- Re_2 cluster on the clean wurtzite ZnO(10-10) surface, lowest heaped or upright form: r2SCAN+rVV10 shortest Re-Re distance within the cluster 2.14 Å, shortest distance to a surface O atom 2.18 Å, net Bader charge on the cluster 0.63 e, net Hirshfeld spin moment on the cluster 1.8 μB, adhesion energy against the free cluster frozen in this shape (positive if bound) 3.96 eV